{"compound": "Co", "space_group": "P63/mmc", "system": "cleavage through a sheet of Ga on Co sites in the (0001) plane, 4.78 Ga per nm² or 1 per 4 primitive cells of the plane, neutral cell, cut between atomic planes 1.98 Å apart", "method": "RPBE on rescaled PBEsol geometries", "remark": "the same calculation in PBEsol missed its lab check", "relaxed ΔW_sep per Ga atom (bulk-to-surface E_seg, negative if embrittling) [eV]": -0.94, "change in relaxed work of separation ΔW_sep/W_sep,0 relative to the pure crystal [%]": -18.0}
{"compound": "Cu", "space_group": "Fm-3m", "system": "brittle cleavage along a (111) sheet of Ga solutes occupying Cu lattice sites, Ga areal density 4.52 nm⁻², i.e. 1 per 4 in-plane primitive cells, uncharged cell, interlayer spacing 2.06 Å at the cut", "method": "r2SCAN+rVV10 on r2SCAN geometries", "remark": "the same calculation in r2SCAN missed its lab check", "relaxed ΔW_sep per Ga atom (bulk-to-surface E_seg, negative if embrittling) [eV]": -0.58, "change in relaxed work of separation ΔW_sep/W_sep,0 relative to the pure crystal [%]": -11.2}